DFT results

SrPdGa3 [Cmcm], r2SCAN-relaxed structure, c < a < b; r2SCAN with spin–orbit coupling; product ρλ of resistivity and mean free path (constant mean free path, along a): 20.3 ×10⁻¹⁶ Ω m²; product ρλ of resistivity and mean free path (constant mean free path, along b): 27.0 ×10⁻¹⁶ Ω m²; product ρλ of resistivity and mean free path (constant mean free path, along c): 19.2 ×10⁻¹⁶ Ω m²; product ρλ of resistivity and mean free path (constant mean free path, from the conductivity's mean over directions): 21.7 ×10⁻¹⁶ Ω m²
H2 on the bare (111) surface of bixbyite Y2O3, molecular adsorbate, areal density 0.52 nm⁻²; rev-vdW-DF2//r2SCAN+rVV10; adsorption energy (negative if bound): -0.14 eV
Cu (111), bare, reaction HfCl4 → HfCl3* + Cl*, in-plane cell area 0.88 nm², pressure of the gas 10 Pa; transition-state theory on rev-vdW-DF2//r2SCAN+rVV10 (remark: this method missed its lab check on sticking probabilities; the product can fall back, so it assumes a further step that takes 1 s); log10 of the net rate per site in s⁻¹, ignoring competing reactions (150 °C): -4.6; log10 of the net rate per site in s⁻¹, ignoring competing reactions (250 °C): -6.1; log10 of the net rate per site in s⁻¹, ignoring competing reactions (350 °C): -7.0; log10 of the net rate per site in s⁻¹, ignoring competing reactions (450 °C): -7.7
non-crystalline silicon oxycarbide containing 9 atom % C but no H (simulation cell Si42C10O64), reaction Si-C + H2O → Si-OH + H-C of one molecule with one Si-C bond, at one 1.98 Å bond picked for a low product, with the attacked Si bonded to 3 O and 1 C, and the leaving C to 4 Si at angles of 108°, 108° and 120° to the bond; transition-state theory on r2SCAN+rVV10 (remark: not checked against measurements; the glass is a bond-switching model; other bonds change too; the highest of 3 saddles; rough, as the saddle's unstable mode wasn't resolved; a higher saddle may lie on the way; no tunnelling or back reaction); log10 of the rate per bond in s⁻¹ (in equilibrium with the gas at 1 bar, 400 °C): -0.5; log10 of the rate per bond in s⁻¹ (in equilibrium with the gas at 1 bar, 900 °C): 1.6